According to PBEsol on HSE06 geometries, Re on Al's site in wurtzite AlN (space group P63mc) (charge +3, spin 1/2, about Cs symmetry, nucleus: N with 1 Re at 1.89 Å and 3 Al at 2.01 to 2.02 Å, 1.89 Å from the atom with the most spin) has an isotropic ¹⁴N hyperfine coupling a of -1.32 MHz, an axial ¹⁴N hyperfine coupling b (A∥ = a + 2b) of 4.39 MHz, a quadrupole coupling eQVzz/h of ¹⁴N of -1.06 MHz and a net spin on the atom (in its Voronoi cell) of 0.086 electrons.
At the DD-PBE0 on HSE06 geometries level, the point defect Mn_Si in Si2N2O (space group No. 36) (charge +1, spin 1, about C1 symmetry, nucleus: N with 1 Mn at 1.76 Å and 2 Si at 1.76 Å, 1.76 Å from the atom with the most spin, the lower in isotropic coupling's size of 2 such) shows an isotropic ¹⁴N hyperfine coupling a of -4.38 MHz, an axial ¹⁴N hyperfine coupling b (A∥ = a + 2b) of -2.62 MHz and a net spin on the atom (in its Voronoi cell) of 0.006 electrons.
According to PBEsol on HSE06 geometries, the point defect Ir_i in β-Si3N4 (space group No. 176) (charge 0, spin 1/2, about C1 symmetry, nucleus: N with 3 Si at 1.73 to 1.74 Å, 3.18 Å from the atom with the most spin) has an isotropic ¹⁴N hyperfine coupling a of 1.85 MHz, an axial ¹⁴N hyperfine coupling b (A∥ = a + 2b) of 0.67 MHz, a quadrupole coupling eQVzz/h of ¹⁴N of -2.16 MHz and a net spin on the atom (in its Voronoi cell) of 0.015 electrons.
According to DD-PBE0 on HSE06 geometries, a nearest-neighbor N_O–Cl_O pair in monoclinic ZrO2 (charge +3, spin 1/2, on the O site with 3 Zr at a mean 2.09 Å and the O site with 3 Zr at a mean 2.09 Å, about C1 symmetry, nucleus: N with 1 O at 1.37 Å and 2 Zr at 2.15 to 2.26 Å, part of the defect and with the most spin) has an isotropic ¹⁴N hyperfine coupling a of 29.9 MHz, an axial ¹⁴N hyperfine coupling b (A∥ = a + 2b) of 38.9 MHz, a quadrupole coupling eQVzz/h of ¹⁴N of -6.72 MHz and a net spin on the atom (in its Voronoi cell) of 0.755 electrons.
According to r2SCAN on HSE06 geometries, a nearest-neighbor Sc_Ga–Cd_Ga pair in alpha-GaN (charge 0, spin 1/2, about Cs symmetry, nucleus: N with 2 Ga at 1.89 Å, 1 Sc at 2.04 Å and 1 Cd at 2.14 Å, 3.49 Å from the atom with the most spin) (remark: in a test radical the isotropic part was over 25% off the all-electron value) has an isotropic ¹⁴N hyperfine coupling a of 2.44 MHz and an axial ¹⁴N hyperfine coupling b (A∥ = a + 2b) of 3.04 MHz.
At the PBEsol on HSE06 geometries level, a nearest-neighbor Mg_B–C_N pair in h-BN (space group No. 194) (at the measured lattice, charge +1, spin 1/2, about Cs symmetry, nucleus: N with 3 B at 1.44 to 1.45 Å, 2.45 Å from the atom with the most spin, mean of 2 alike, the higher in isotropic coupling's size of 2 such) shows an isotropic ¹⁴N hyperfine coupling a of 4.71 MHz, an axial ¹⁴N hyperfine coupling b (A∥ = a + 2b) of 2.11 MHz, a quadrupole coupling eQVzz/h of ¹⁴N of 0.29 MHz and a net spin on the atom (in its Voronoi cell) of 0.037 electrons.